MACE-MPA-0 (machine-learned potential) gives Al₄NiPtRu₂ in Pm, no. 6 (remark: doubtful: it relaxed to a cell whose proportions differ from the given one's by over 8%) a lowest optical phonon at the zone centre (negative if imaginary) of 56.17 cm⁻¹.

GGA-PBE gives zinc blende magnesium telluride (remark: without LO-TO splitting) a highest zone-center phonon frequency of 222 cm-1. Measurements on MgTe (phase not stated) find a zone-centre TO phonon of 235 cm⁻¹ (300 K, Raman spectroscopy).